GGA-PBEsol gives the (11-20) surface of Pb2CGe (R3m, No. 160) (d_slab = 6.2 Å) (remark: doubtful: it includes the strain energy of another functional's geometry) a surface energy of -0.19 J/m2. SevenNet-0 (machine-learned potential) gives the (11-20) surface of NaNCO (R3m) (8.6 Å film) a surface energy of 0.20 J/m2. GGA-PBE gives the (010) surface of PtNiSn2 (Pnnm, No. 58) (d_slab = 3.5 Å) a surface energy of 0.93 J/m2. rigid-ion Morse (force field) predicts that the (001) surface of ScAlO3 (C2/m, No. 12) (d_slab = 5.8 Å) has a surface energy of 1.99 J/m2. GGA-PBEsol gives the (010) surface of ordered HfSi0.5Sn0.5 (P21/m, No. 11) (d_slab = 5.9 Å) a surface energy of 1.61 J/m2. PET-MAD-S 1.6 (machine-learned potential) predicts that the (10-10) surface of wurtzite CdTe (P63mc) (12.1 Å film) has a surface energy of 0.25 J/m2. PET-MAD-S 1.6 (machine-learned potential) gives the (010) surface of SiC (Cm) (8.4 Å film) a surface energy of 1.23 J/m2. In experiments on SiC (phase not stated), the mean surface energy is 2.8 J/m² (ceramic). GGA-PBEsol predicts that the (110) surface of TiAl (Pmmm, No. 47) (d_slab = 4.7 Å) has a surface energy of 1.55 J/m2. GGA-PBE gives the (110) surface of TiNbRu2 (P4/mmm) (8.6 Å film) a surface energy of 2.25 J/m2. DFT-LDA gives the (100) surface of W2Mo3 (C2/m) (6.5 Å film) (remark: doubtful: it includes the strain energy of another functional's geometry) a surface energy of 3.58 J/m2. DFT-LDA predicts that the (100) surface of ordered PtSn0.5Si0.5 (Pmn21, No. 31) (d_slab = 7.2 Å) (remark: doubtful: it includes the strain energy of another functional's geometry) has a surface energy of 1.50 J/m2. GGA-PBEsol predicts that the (010) surface of Fe3NiSi2 (Amm2, No. 38) (d_slab = 3.9 Å) has a surface energy of 1.84 J/m2. GGA-PBEsol gives the (11-20) surface of RuIr (P-6m2, No. 187) (d_slab = 5.4 Å) a surface energy of 3.71 J/m2. PET-MAD-S 1.6 (machine-learned potential) predicts that the (110) surface of Heusler LiPd2Ga (d_slab = 4.2 Å) has a surface energy of 1.14 J/m2. SevenNet-0 (machine-learned potential) predicts that the (11-20) surface of phase III KNO3 (d_slab = 11.0 Å) has a surface energy of 0.21 J/m2. SevenNet-0 (machine-learned potential) predicts that the (10-10) surface of Ti3CN2 (P-3m1, No. 164) (d_slab = 5.2 Å) has a surface energy of 2.69 J/m2. MACE-MPA-0 (machine-learned potential) gives the (001) surface of Ni3Sn4 (C2/m, No. 12) (d_slab = 10.2 Å) a surface energy of 0.84 J/m2. SevenNet-l3i5 (machine-learned potential) gives the (010) surface of HfZrTiN3 (Imm2) (4.4 Å film) a surface energy of 1.27 J/m2. BLYP predicts that the (010) surface of β-TaNO (d_slab = 7.5 Å) (remark: doubtful: it includes the strain energy of another functional's geometry) has a surface energy of 2.85 J/m2. GGA-PBE predicts that the (010) surface of FeB-type HfSi (Pnma, No. 62) (d_slab = 5.7 Å) has a surface energy of 1.81 J/m2. PBEsol+D3(BJ) gives the (11-20) surface of ordered Mg0.5Zn0.5Se (P3m1, No. 156) (d_slab = 8.3 Å) (remark: doubtful: it includes the strain energy of another functional's geometry) a surface energy of 0.59 J/m2. r²SCAN predicts that the (001) surface of layered perovskite Sr2VO4 (d_slab = 12.6 Å) has a surface energy of 0.72 J/m2. r²SCAN gives the (100) surface of PbCaH4 (Pmn21) (5.4 Å film) a surface energy of 0.43 J/m2. GGA-PBEsol gives the (100) surface of ordered In0.4Al0.6As (Imm2, No. 44) (d_slab = 4.1 Å) a surface energy of 0.58 J/m2. PET-OMat-S (machine-learned potential) gives the (100) surface of orthorhombic TiNiSi (d_slab = 9.2 Å) a surface energy of 2.50 J/m2. RPBE predicts that the (010) surface of InGaAlAs3 (Imm2, No. 44) (d_slab = 10.4 Å) (remark: doubtful: it includes the strain energy of another functional's geometry) has a surface energy of 0.46 J/m2. PET-MAD-S 1.6+D3(BJ) (machine-learned potential) predicts that the (110) surface of chalcopyrite CuInSe2 (I-42d, No. 122) (d_slab = 8.3 Å) has a surface energy of 0.56 J/m2. GGA-PBE gives the (110) surface of NbC (F-43m) (8.6 Å film) a surface energy of 1.95 J/m2. When NbC (Fm-3m) is measured, the mean surface energy is 2.35 J/m². GGA-PBEsol gives the (100) surface of orthorhombic CuSe2 (d_slab = 12.4 Å) a surface energy of 0.54 J/m2. GGA-PBE predicts that the (010) surface of Ga (Cmce, No. 64) (d_slab = 11.6 Å) has a surface energy of 0.80 J/m2. As measured, Ga (Cmce) has a mean surface energy of 0.77 J/m² (293 K). WC predicts that the (110) surface of Hf2Au (I4/mmm, No. 139) (d_slab = 11.3 Å) (remark: doubtful: it includes the strain energy of another functional's geometry) has a surface energy of 2.11 J/m2. GGA-PBEsol gives the (001) surface of W2Re (Fmmm, No. 69) (d_slab = 6.6 Å) a surface energy of 3.64 J/m2.